Cl on C's site next to Si on C's site in 4H-SiC [P63mc] (4H polytype, charge +2, spin 1/2, on the hexagonal site of C and the quasi-cubic site of C, about Cs symmetry, nucleus: Si with 3 C at 1.84 Å, 1 Cl at 2.54 Å and 3 Si at 2.62 to 2.64 Å, with the most spin) was studied in HSE06 (remark: the isotropic part lacks core polarization), where its ²⁹Si isotropic hyperfine coupling constant equals -145 MHz and its axial component b of the ²⁹Si hyperfine tensor (A∥ = a + 2b) equals -48.6 MHz.